formula, space group, system, functional, remark, result
α-quartz SiO2, P3221, "Al on Si's site next to B on Si's site, charge -1, C1 symmetry, local vibrational mode: the only one, in a phonon gap", DFT-r2SCAN, may lie within the host's longitudinal optical band, proportion of the vibrational mode's kinetic energy localised on the boron of the defect 0.48; fractional contribution of a nearby silicon atom to the kinetic energy of the mode (greater of 2 such contributions) 0.21; KE(O)/KE(mode) for O at 1.44 Å from defect B (higher ratio of 2 such atoms) 0.07; mode kinetic energy fraction on the smaller contributor of 2 nearby Si atoms 0.07; fraction of the mode's kinetic energy on an O atom 1.44 Å from the defect's B (smaller fraction of 2 such atoms) 0.03; angle between the c axis and the displacement of the defect B atom 68 °
O-vacancy defect in amorphous Ga₂O₃, -, "180-atom supercell, sample 5", HISS + transition-state theory with r²SCAN prefactors, a learned potential made the glass; not checked against measurements, "trap-limited defect diffusivity at 100 °C as log10(D in cm²/s), EF at the CBM, trapping in charge state 0 -47.7; trap-limited defect diffusivity at 200 °C as log10(D in cm²/s), EF at the CBM, trapping in charge state 0 -37.7; trap-limited defect diffusivity at 300 °C as log10(D in cm²/s), EF at the CBM, trapping in charge state 0 -31.2; trap-limited defect diffusivity at 400 °C as log10(D in cm²/s), EF at the CBM, trapping in charge state 0 -26.6"
wurtzite CdSe, -, Si_{Se}, r²SCAN+rVV10, -, "d_min(Si–Se), q = +4 2.49 Å; displacement of Si from the lattice site in charge state +4 3.21 Å; d_min(Si–Se), q = +3 2.35 Å; displacement of Si from the lattice site in charge state +3 2.06 Å; d_min(Si–Se), q = +2 2.41 Å; displacement of Si from the lattice site in charge state +2 1.92 Å"
bare Ru(0001) versus amorphous Ta2O5 with 4.7 OH per nm², -, "initial uptake of bis(ethylcyclopentadienyl)ruthenium after the inhibitor aniline (100 Pa; a full layer wherever it stays), precursor at 10 Pa", transition-state theory on rev-vdW-DF2//r²SCAN+rVV10 (no better than guessing on published processes), "this method missed its lab check on sticking probabilities; first steps on ideal surfaces, not a film's selectivity; one patch of a glass that a learned potential made; the slab has a lower form; this approach missed its lab check on selectivity; uptake on Ru(0001) may be too high; uptake on Ta2O5 is rough", log10[uptake rate on Ru(0001) / uptake rate on Ta₂O₅] at 150 °C 45.0; log10[uptake rate on Ru(0001) / uptake rate on Ta₂O₅] at 250 °C 37.6; log10[uptake rate on Ru(0001) / uptake rate on Ta₂O₅] at 350 °C 32.4
reaction Ru(Me-amd)* + O* → Ru(CH3NC(CH3)NCH2)* + OH* on Ru(10-15), -, "Me-amd: N,N'-dimethylacetamidinate", harmonic transition-state theory on RPBE//rev-vdW-DF2, -, "log10 of the forward rate constant in s⁻¹ at 200 °C, per site at unit coverages -1.1; log10 of the forward rate constant in s⁻¹ at 300 °C, per site at unit coverages 1.3; log10 of the forward rate constant in s⁻¹ at 400 °C, per site at unit coverages 3.1; base-10 logarithm of the per-site reverse rate constant in s⁻¹ at 300 °C and unit coverages 0.2"
"SiHCl₂_ad → SiHCl_ad + Cl_ad on RhSi(011) (MnP-type, Si-terminated, axes b < a < c)", -, -, rev-vdW-DF2, -, "length of the breaking Cl-Si bond in the transition state 2.40 Å; ν_imag of the transition state (magnitude, slab frozen) 28 cm⁻¹; net QTAIM charge on the adsorbate in the transition state -0.10 e; ZPE(TS) − ZPE(reactant state) -0.01 eV"
a-InGaZnO₄ model prepared by cooling at 270 K/ps, -, "O atom (bonded to 1 In and 2 Ga; to 1 In, 1 Ga and 1 Zn without the defect; 2.35 Å from the defect) at an O vacancy holding two H (charge +2; as one H on metal and a hydroxyl; the missing O was bonded to 2 In and 2 Zn; nearest metals Zn at 1.7 Å, Zn at 1.9 Å, In at 2.9 Å, In at 3.4 Å and Ga at 3.5 Å)", HSE06 on r²SCAN geometries, such values missed their lab check; a learned potential made the glass; includes a lasting rearrangement of the glass, NQCC C_Q for ¹⁷O 5.84 MHz
beta-Si₃N₄, -, "Fe_{Si}, charge 0, spin 2, about Cs symmetry, nucleus: N with 2 Si at 1.73 Å and 1 Fe at 1.83 Å, 1.83 Å from the atom with the most spin", DFT-HSE06, the ground state is unsure, site-projected net spin of p character (PAW sphere) 0.057 electrons
"bare, unpassivated (1̄11) surface of the monoclinic polymorph of HfO₂", -, "surface Hf atom (bonded to 5 O, and to F of the adsorbate; 1.0 Å below the adsorbate-free surface's top heavy atom) beside the adsorbed product of the step MoF6 → MoF5* + F*, surface coverage 0.76 nm⁻²", PBEsol ΔSCF on r²SCAN+rVV10 geometries, "its lab check passed, but had no case like this; the product may have lower forms; less sure for a transition metal in a compound", Hf 4f7/2 BE shift from the substrate signal 0.53 eV
abstraction saddle point of the gas-phase reaction MoI₄ + SiH₃ → MoI₃ + SiH₃I, -, quartet path, ωB97X-D3(BJ), -, unsigned imaginary frequency νi 122 cm⁻¹; molybdenum–silicon interatomic distance for the additional bond joining the reactants 2.89 Å; Mo-Si Mayer bond order (extra bond between the reactants) 0.34; Hirshfeld partial charge summed over the first reactant's atoms -0.02 e; total spin population on the atoms of the first reactant 2.85
gas-phase reaction Ru(acac)3 → Ru(acac)2(CH3) + CH3C(O)CHCO, -, acac: acetylacetonate, transition-state theory on ωB97M(2)//ωB97M-V with Lindemann falloff, "the same calculation in ωB97M-V missed its lab check on main-group rates; the saddle lies below the separated products; a bond opens before this saddle, over an unknown barrier", "lg(k_upper / s⁻¹) at 300 °C, 100 Pa of N₂ -7.7"
gas-phase dissociation Cu(NMe2) → Cu + NMe2, -, -, r²SCAN-D4//ωB97X-D3(BJ), not checked against measurements, bond cleavage energy at 0 K 1.90 eV
the reaction cyclo[CH(SiCl)CHCHCHCH]* → (Cp)* + SiCl* on Co/Si-terminated CoSi(100), -, -, r²SCAN+rVV10//rev-vdW-DF2, not checked against measurements; the slab's lower magnetic state isn't used, reaction energy with each species adsorbed separately 0.34 eV
LaF₃(0001) slab, -, "ligand transfer F* + TiCl4 → Cl* + TiFCl3, which hands Cl to a top La atom (originally bonded to 9 F), cell area 1.33 nm²", transition-state theory on r²SCAN+rVV10, this method missed its lab check on barriers; a higher saddle may lie on the way; other bonds change too; the products lie above the transition state; the saddle may be that of another motion, "log10 k (k in s⁻¹) at 150 °C, starting from the adsorbed state 7.1; log10 k (k in s⁻¹) at 250 °C, starting from the adsorbed state 8.0; log10 k (k in s⁻¹) at 350 °C, starting from the adsorbed state 8.7"
Si(110):H with one Si–H bond per top-layer atom, -, "reaction Si-H* + PH2(tBu) → Si-PH2* + isobutane (PH2(tBu) = (tert-butyl)phosphine), supercell area of 1.25 nm²", ωB97M-V//r²SCAN+rVV10, not checked against measurements, reaction energy from the separated reactants to the separated products -0.62 eV
NiSi₂, "Fm3̄m, cubic", off-center substitutional H at the Si site, DFT-PBEsol, not checked against measurements; the real crystal may never be dilute in its defects, "formation energy relative to the most stable H site in the extreme Ni-rich limit, where a native defect has zero formation energy 0.00 eV; formation energy relative to the most stable H site in the extreme Si-rich limit, where a native defect has zero formation energy 0.69 eV; relative formation energy of H (most stable site = 0) at chemical potentials midway between the two limits 0.00 eV"